Calculations on a SrHBr (001)/BaSnO₃ (100) stack, lattice match 2 with r2SCAN+rVV10 with HSE06 band edges yield a valence band discontinuity ΔE_v (positive if higher in SrHBr) of -0.407 eV and a conduction band discontinuity ΔE_c (positive if higher in SrHBr) of 1.78 eV.
With r2SCAN+rVV10 with HSE06 band edges, we obtain for a hexagonal MoTe₂ (0001)/PbZrO₃ (011) stack a valence band discontinuity ΔE_v (positive if higher in MoTe₂) of 1.64 eV and a conduction band discontinuity ΔE_c (positive if higher in MoTe₂) of -0.686 eV.
With r2SCAN+rVV10 with HSE06 band edges, we obtain for a t-ZrO₂ (001)/ZnAl₂S₄ (100) stack a valence band discontinuity ΔE_v (positive if higher in ZrO₂) of -1.46 eV and a conduction band discontinuity ΔE_c (positive if higher in ZrO₂) of 0.820 eV.
With r2SCAN+rVV10 with HSE06 band edges, we obtain for R3m InSe(0001) on P-3m1 SrMg2Sb2(0001) a valence band discontinuity ΔE_v (positive if higher in InSe) of -1.35 eV and a conduction band discontinuity ΔE_c (positive if higher in InSe) of -1.52 eV.
Calculations on an AlN (0001)A/CaMg₂N₂ (0001) stack with r2SCAN+rVV10 with HSE06 band edges yield a valence band discontinuity ΔE_v (positive if higher in AlN) of -1.60 eV and a conduction band discontinuity ΔE_c (positive if higher in AlN) of 0.739 eV.
Calculations on a Gd₃NbO₇ (010)/triclinic HfZrO₄ (001) [baddeleyite (001)] stack, lattice match 2 with r2SCAN+rVV10 with HSE06 band edges (remark: 4f levels left out) yield a valence band discontinuity ΔE_v (positive if higher in Gd₃NbO₇) of 1.51 eV and a conduction band discontinuity ΔE_c (positive if higher in Gd₃NbO₇) of 0.398 eV.
With r2SCAN+rVV10 with HSE06 band edges, we obtain for an AlP (110)/GeSb₂Te₄ (0001) stack a valence band discontinuity ΔE_v (positive if higher in AlP) of -0.797 eV and a conduction band discontinuity ΔE_c (positive if higher in AlP) of 1.24 eV.
Calculations on a HfSiO₄ (101)/MgF₂ (110) stack, lattice match 3 with r2SCAN+rVV10 with HSE06 band edges yield a valence band discontinuity ΔE_v (positive if higher in HfSiO₄) of 3.19 eV and a conduction band discontinuity ΔE_c (positive if higher in HfSiO₄) of 0.849 eV.
With r2SCAN+rVV10 with HSE06 band edges, we obtain for a Ba₂MgWO₆ (100)/BaO (100) stack a valence band discontinuity ΔE_v (positive if higher in Ba₂MgWO₆) of -0.758 eV and a conduction band discontinuity ΔE_c (positive if higher in Ba₂MgWO₆) of 0.305 eV.
Calculations on a GaGeTe (0001)/ZnSe (111)B stack, lattice match 2 with r2SCAN+rVV10 with HSE06 band edges yield a valence band discontinuity ΔE_v (positive if higher in GaGeTe) of 0.484 eV and a conduction band discontinuity ΔE_c (positive if higher in GaGeTe) of -1.05 eV.
Calculations on a SrZnF₄ (112)/Ge (111) stack, lattice match 2 with r2SCAN+rVV10 with HSE06 band edges yield a valence band discontinuity ΔE_v (positive if higher in SrZnF₄) of -5.15 eV and a conduction band discontinuity ΔE_c (positive if higher in SrZnF₄) of 1.83 eV.
With r2SCAN+rVV10 with HSE06 band edges, we obtain for a Mg₂Si (111)/hexagonal MoTe₂ (0001) stack a valence band discontinuity ΔE_v (positive if higher in Mg₂Si) of 0.637 eV and a conduction band discontinuity ΔE_c (positive if higher in Mg₂Si) of -0.0342 eV.